Calculated properties

1. tetragonal MgCdS2 [P-4m2, no. 115], (100) surface plane, 6.1-Å-thick slab: GGA-PBEsol theoretical band gap E_g 2.20 eV
2. tetragonal ZrCo4P2 [P42/mnm, no. 136], (001) surface plane, 5.2-Å-thick slab: HSE theoretical band gap E_g 0.00 eV
3. monoclinic Ti2NiAs [P21/m, no. 11], (001) surface plane, 13.1-Å-thick slab: r²SCAN theoretical band gap E_g 0.00 eV
4. tetragonal tungsten digermanide [I4/mmm, no. 139], (101) surface plane, 6.1-Å-thick slab: HSEsol theoretical band gap E_g 0.00 eV
5. monoclinic NpSeO5 [P21/m, no. 11]: rVV10 theoretical band gap E_g 0.31 eV
6. rhombohedral Ca4Pt3Ag [R-3m, no. 166], (10-10) surface plane, 5.7-Å-thick slab: HSE theoretical band gap E_g 0.00 eV
7. cubic Mg4TeSe3 [Pm-3m, no. 221]: r²SCAN theoretical band gap E_g 1.82 eV
8. monoclinic GdO2 [C2/m, no. 12], (010) surface plane, 3.9-Å-thick slab: LDA+U+SOC theoretical band gap E_g 3.03 eV
9. monoclinic La2ZnPtO6 [P21/c, no. 14]: HSE theoretical band gap E_g 3.34 eV
10. hexagonal SRO [P63/mmc, no. 194]: LDA theoretical band gap E_g 0.00 eV [expt.: SrRuO3 (phase not stated): band gap 0 eV (metallic, no gap)]
11. tetragonal La4PdNi [P4/mcc, no. 124], (101) surface plane, 4.7-Å-thick slab: GGA-PBEsol theoretical band gap E_g 0.00 eV
12. cubic CuZnBi [F-43m, no. 216], (110) surface plane, 8.7-Å-thick slab: HSE theoretical band gap E_g 0.00 eV
13. tetragonal Pu4O4ICl3 [I4mm, no. 107]: HSE (remark: doubtful) theoretical band gap E_g 1.60 eV
14. NbS2 [R3m], sheet, 4 layers: vdW-DF2 theoretical band gap E_g 0.00 eV [expt.: bulk NbS2 (phase not stated): band gap 0 eV (a metal, no gap)]
15. monoclinic AuCoS2 [P2/c, no. 13], (010) surface plane, 9.9-Å-thick slab: GGA-PBEsol theoretical band gap E_g 0.00 eV
16. Ca5PdAu4, (110)-cut slab, ~8 Å thick, outermost Au replaced by Ag: HSEsol theoretical band gap E_g 0.00 eV
17. monoclinic BaNiGe2 [P21/m, no. 11]: HSE theoretical band gap E_g 0.00 eV
18. monoclinic Hg2ZnCdS4 [Cm, no. 8]: r²SCAN0 theoretical band gap E_g 2.23 eV
19. monoclinic InTaOBr4 [C2, no. 5], two-dimensional structure, thickness 1 layer: r²SCAN+rVV10 theoretical band gap E_g 1.21 eV
20. YSc2PtGa3Ge2 [Amm2], (010) surface, 11.9 Å film: r²SCAN theoretical band gap E_g 0.00 eV
21. monoclinic Sc4CoRh5Sn4 [Pm, no. 6]: HSE theoretical band gap E_g 0.00 eV
22. RhPdBi4 [P4/mmm]: r²SCAN+SOC theoretical band gap E_g 0.00 eV
23. Ba2GaSnAs [P21/m]: HSE12s+SOC theoretical band gap E_g 0.20 eV
24. orthorhombic Ba2MgAsSb [Cmc21, no. 36], (100) surface plane, 7.1-Å-thick slab: HISS+SOC theoretical band gap E_g 0.98 eV
25. tetragonal SrRh2As2 [I4/mmm, no. 139], (100) surface plane, 8.1-Å-thick slab: HSE theoretical band gap E_g 0.00 eV
26. monoclinic Pd8Au2Te [C2/m, no. 12]: HSE theoretical band gap E_g 0.00 eV
27. NbZnGa [P4/nmm]: optB88-vdW theoretical band gap E_g 0.00 eV
28. tetragonal Y2SiSe [I41/amd, no. 141], (110) surface plane, 8.1-Å-thick slab: HSE theoretical band gap E_g 0.00 eV
29. Co2Cu5 [C2/m]: HSE12s theoretical band gap E_g 0.00 eV
30. orthorhombic SrIrIn2 [Cmcm, no. 63], (001) surface plane, 12.1-Å-thick slab: HSE theoretical band gap E_g 0.00 eV
31. orthorhombic Ag3Cu7 [Pmmm, no. 47], (110) surface plane, 8.1-Å-thick slab: HSE12s theoretical band gap E_g 0.00 eV
32. monoclinic FeCo4Ni8 [C2/m, no. 12], (100) surface plane, 11.7-Å-thick slab: BEEF-vdW theoretical band gap E_g 0.00 eV